{"formula": "orthorhombic Ge2InNbO6", "sg": "Amm2, #38", "xc": "TPSS", "theoretical band gap [eV]": 2.50}
{"formula": "NaZn2Al2", "sg": "I4/mmm", "case": "+2.4% shear strain between [001] and [110]", "xc": "LDA", "theoretical band gap [eV]": 0.00}
{"formula": "tetragonal Pb3STe2", "sg": "I4/mmm, #139", "case": "-2.4% uniaxial strain along [001]", "xc": "HSE06@PBE", "theoretical band gap [eV]": 0.44}
{"formula": "orthorhombic AlLi4O6Ta", "sg": "Amm2, #38", "xc": "PBE0@PBE", "theoretical band gap [eV]": 5.82}
{"formula": "tetragonal Br2N2Sr2Ti", "sg": "I4/mmm, #139", "case": "+0.8% uniaxial strain along [001]", "xc": "PBEsol", "remark": "doubtful: the gap is so narrow that the bands may be crossed or inverted", "theoretical band gap [eV]": 0.14}
{"formula": "MgZnTe2", "sg": "P3m1", "xc": "LDA", "theoretical band gap [eV]": 1.34}
{"formula": "Br2LaZr", "case": "isolated sheet, +3.6% biaxial strain in its plane", "xc": "LDA", "theoretical band gap [eV]": 0.00}
{"formula": "Mg4Zn3O7", "sg": "R3m", "case": "at 4 GPa", "xc": "PBE", "theoretical band gap [eV]": 2.30}